DFT results

With AM05, we obtain for Sr₄Ag₃AuBi₄ (#215) a formation enthalpy of -0.6 eV atom⁻¹.
Calculations on Cs₂Au₄AsP (#38) with hybrid DFT (HSE06) yield a formation enthalpy of -0.5 eV atom⁻¹.